Task: estimate the r2SCAN result for a defect chalcopyrite Ga2ZnS4(1 1 0) slab (I-4, #82) (top layer a half-occupied layer of GaS2, then ZnGaS2, from the bulk band edges).
Answer: conduction band minimum below the vacuum level 4.1 eV